Calculated properties

Formula & Case & Theory & Remark & Initial-state adsorption energy E$_{ad}$ (negative for binding) [eV] & Reaction energy from separated reactants to product [eV] \\
\hline
F-Si(100) surface (2×1, 1 F on each dimer atom) & etch step Cl2(g) → Cl (on a further Si) + Cl (on a further Si), with the surface's Si-Si parted (the first reaction of Cl2 near the Si-Si back bond of (*Si)SiF3; once the site has reacted with 2 F2), simulation cell of 1.18 nm² & r2SCAN+rVV10 & not checked against measurements & -0.25 & -3.81 \\